Calculated properties

* CdMn<sub>2</sub>I<sub>6</sub> (space group C2/m): r2SCAN+U+rVV10 V/N 39 Å3/atom